| Formula | Symmetry | Case | Functional | Result |
|---|---|---|---|---|
| PbSe | Fm-3m | cleavage on the (100) plane, cut between atomic planes 3.09 Å apart, with Pb and Se outermost on both sides | r²SCAN | decohesion energy without relaxation at a separation of 0.15 Å beyond the equilibrium interplanar spacing 0.025 J/m2; decohesion energy without relaxation at a separation of 0.3 Å beyond the equilibrium interplanar spacing 0.078 J/m2; decohesion energy without relaxation at a separation of 0.45 Å beyond the equilibrium interplanar spacing 0.143 J/m2; decohesion energy without relaxation at a separation of 0.6 Å beyond the equilibrium interplanar spacing 0.209 J/m2; decohesion energy without relaxation at a separation of 0.8 Å beyond the equilibrium interplanar spacing 0.290 J/m2; decohesion energy without relaxation at a separation of 1.05 Å beyond the equilibrium interplanar spacing 0.374 J/m2 |
| cubic CoSi2 | Fm-3m | cleavage along a (111) plane doped with S at Si sites, fluorite-type structure, 2.05 S per nm² or 1 per 4 primitive cells of the plane, neutral cell, cut between atomic planes 1.53 Å apart, with Si outermost on both sides | r²SCAN | decohesion energy without relaxation at a separation of 2.2 Å beyond the equilibrium interplanar spacing 2.721 J/m2; decohesion energy for complete rigid separation 2.863 J/m2 |